Calculated properties

## amorphous HfO2 with 6.7 OH per nm², surface Hf atom (bonded to 6 O, and to Cl of the adsorbate; 1.3 Å below the adsorbate-free surface's top heavy atom) beside reacted Si(nPr)Cl3 (split into C3H7Cl2Si (on O) and Cl (on Hf)), coverage 0.84 per nm²
PBEsol ΔSCF on r2SCAN+rVV10 geometries results
remark: its lab check passed, but had no case like this; one small patch, and a learned potential made the glass; other products may be lower; less sure for a transition metal in a compound
E_B(Hf 4f7/2) − E_B(substrate Hf 4f7/2): 0.84 eV